Calculations on polar orthorhombic (Pca21) HfO2 with Zr on 50% of the cation sites, with the dopants filling adjacent cation planes in turn, normal to the polar phase's c axis (stress-free, Hf16Zr16O64 cell, uniform polarization reversal with oxygen crossing the cation planes, through Pbcm) with r2SCAN+rVV10 (remark: this method missed its lab check; real films switch at far lower fields) yield an intrinsic switching field from the maximum slope of the energy path, forward of 15.6 MV/cm and a backward intrinsic coercive field (maximum-slope estimate from the switching path) of 15.6 MV/cm.
Calculations on the etch step (*Ge)(*GeH)2GeH + H2O(g) → (*Ge)(*GeH)2Ge(OH) + H2(g) (H2O replacing H) on Ge(110), with one H on each top Ge atom (1.36 nm² cell) with rev-vdW-DF2//r2SCAN+rVV10 (remark: r2SCAN+rVV10 missed its lab check on barriers) yield a reaction barrier measured from the adsorbed initial state of 1.64 eV, an energy of the transition state with respect to the infinitely separated reactants of 1.51 eV, a reverse activation energy relative to the adsorbed products of 1.66 eV and an overall energy barrier (largest increase from any state to a subsequent one, including desorption) of 1.64 eV.